First-principles data

TiPtS4 (space group P2/m) by PBE+D3(BJ) → volume 18.2 Å^3/atom
Co1 Ir1 Ru1 W1 (space group #47), uniaxially strained by -1.5% along [100] by optB88-vdW → theoretical E_gap 0.00 eV
Al1 Mo2 N5 Si2 (space group #160) by r²SCAN → electronic density of states near the Fermi level (within about 0.2 eV) 0.196 states/eV per atom
C1 Si3 Ti5 (space group #193), (0001)-plane biaxial strain: +1.5%, cell clamped out of plane by CHGNet 0.3.0 (machine-learned potential) → strain energy per atom 7.396 meV per atom, average in-plane normal stress (+ tensile, − compressive) 5.076 GPa
Al1 As2 Ga1 (space group #156) by GFN1-xTB (tight binding) → volume 22.8 Å^3/atom
La1 Ni2 Pb1 Si1 (space group #107) by RPBE (remark: doubtful: it includes the strain energy of another functional's geometry) → formation energy from the elements -0.38 eV per atom
scandium arsenate (space group #82) by SevenNet-l3i5 (machine-learned potential) (remark: without LO-TO splitting) → highest Γ-point phonon frequency 944 1/cm
O1 S3 Zn4 (space group #156), (0001)-plane biaxial strain: +2%, cell clamped out of plane by PBEsol → theoretical E_gap 0.82 eV
alpha-tungsten trioxide (space group #129), -0.75% isotropic strain within the (001) plane by PBEsol (remark: doubtful) → hole conductivity effective mass (directional harmonic mean) 1.634 m₀
VReS3Se (space group P3m1) by rSCAN → net spin moment 0.23 μ_B/atom
Mg4 O8 Sn1 Ti1 (space group #216), sheared by +4.5% between the [110] and [001] axes by HSE06 → theoretical E_gap 4.60 eV
CsSi (space group I41/acd), +0.75% biaxial strain in the (100) plane by PBEsol (remark: doubtful) → electron effective mass 0.52 m₀